DFT results

| formula | case | functional | remark | avg. per-solute segregation energy (ref. ground-state site in bulk CoSi2, negative = attractive) [eV] |
|---|---|---|---|---|
| F at the asymmetric 61.9° grain boundary (1 -5 5)/(-7 -1 1) (Σ17) in fluorite CoSi2 | lowest arrangement found, 3.96 solute atoms per nm² | r2SCAN meta-GGA | not checked against measurements; the solute changed the boundary's structure; a lower structure may exist | -3.00 |